BP (F-43m) with 6.25% of the P atoms replaced by S (2.7×10²¹ cm⁻³), periodic charge-neutral doping, pristine r2SCAN lattice constants, SOC not included by TASK on r2SCAN geometries (remark: the same calculation in HSE06 missed its lab check) => calculated change in the band gap on doping (between the host-like band edges) 0.013 eV
amorphous 3:2:1 indium-gallium-zinc oxide, In atom (bonded to 5 O; 3.61 Å from the defect) at an O vacancy holding one H (charge -1; as H on metal; the missing O was bonded to 1 In and 2 Ga; nearest metals Ga at 1.8 Å, In at 2.4 Å, Ga at 2.8 Å, In at 3.4 Å and Ga at 3.5 Å) by HSE06 on r2SCAN geometries (remark: such values missed their lab check, which had only other elements; a learned potential made the glass; it may ionize in a larger cell; metals trap two of the electrons, and in HSE06 such forms are almost never as stable as charge +1) => quadrupole coupling C_Q of ¹¹⁵In 198 MHz